First-principles data

Within HISS + one-dimensional multiphonon theory with HSE06 coupling, a missing silicon atom (VSi) in alpha-quartz silicon(IV) oxide (net spin 0 μB at charge 0 and 1 μB at charge -1, in a metastable form at charge 0) (remark: may be a broken-symmetry spin state; one charge is never the lowest (negative U); the carrier's state changes on the way, so the curve is extrapolated; the carrier changes its orbital on the way; one vibration describes it poorly; from an extrapolated curve; other routes probably dominate; such values missed their lab check badly, and real capture can be far faster) is found to have an electron capture cross-section σ_n at 300 K via direct multiphonon emission, defect charge q = 0 before capture of 3.8e-20 cm².